DFT results

* rhombohedral RbNa2Au3BiP (R3m): SevenNet-0 (machine-learned potential) (remark: doubtful: it relaxed to a cell whose proportions differ from the given one's by over 8%) lowest optical phonon frequency at Γ (imaginary shown as negative) 26.21 cm^-1
* tetragonal GdPt3Ge (P4mm): DFT-HSE06 lowest optical phonon frequency at Γ (imaginary shown as negative) 71.90 cm^-1
* Hg4SnTe4Se (Cm): PET-OMat-S+D3(BJ) (machine-learned potential) lowest optical phonon frequency at Γ (imaginary shown as negative) 10.17 cm^-1
* U2SbN2 (P-3m1): DFT-PBEsol lowest optical phonon frequency at Γ (imaginary shown as negative) 102.7 cm^-1
* tetragonal LuScSi (I4/mmm): MACE-MPA-0 (machine-learned potential) lowest optical phonon frequency at Γ (imaginary shown as negative) 63.16 cm^-1
* HfSnSe4 (P-3m1), -1% biaxial strain in the (0001) plane: rev-vdW-DF2 lowest optical phonon frequency at Γ (imaginary shown as negative) 22.91 cm^-1
* rhombohedral RbLaS2 (R-3m), with the lattice vectors of RbLaSe2: DFT-PBEsol lowest optical phonon frequency at Γ (imaginary shown as negative) 49.62 cm^-1, average electronic part of the relative permittivity 4.595, n_avg (long-wavelength limit, mean over directions) 2.144, ne − no -0.276
* orthorhombic Fe13Ni (Amm2): PET-OMat-S (machine-learned potential) lowest optical phonon frequency at Γ (imaginary shown as negative) 70.85 cm^-1
* monoclinic C18H10Cl2P2O4 (P2_1/c): r2SCAN+D3(BJ) lowest optical phonon frequency at Γ (imaginary shown as negative) 32.10 cm^-1
* tetragonal HfZrTiSiS8 (I-4): AM05 lowest optical phonon frequency at Γ (imaginary shown as negative) 57.91 cm^-1
* orthorhombic Si2GeSn (Pmm2), +4.5% isotropic strain within the (001) plane: PET-OMAD-S (machine-learned potential) lowest optical phonon frequency at Γ (imaginary shown as negative) 76.96 cm^-1
* TiFe5 (F-43m): EAM (force field) lowest optical phonon frequency at Γ (imaginary shown as negative) 86.38 cm^-1
* hexagonal BaGe3O4 (P-62c): MACE-MPA-0 (machine-learned potential) lowest optical phonon frequency at Γ (imaginary shown as negative) 59.08 cm^-1
* monoclinic Cs2BaCd2Se4 (C2/m): DFT-r2SCAN lowest optical phonon frequency at Γ (imaginary shown as negative) 35.79 cm^-1
* C9H8BrNO (P-1), at 2 GPa: r2SCAN+D3(BJ) lowest optical phonon frequency at Γ (imaginary shown as negative) 61.54 cm^-1
* MgPtSn (F-43m): DFT-PBEsol lowest optical phonon frequency at Γ (imaginary shown as negative) 145.1 cm^-1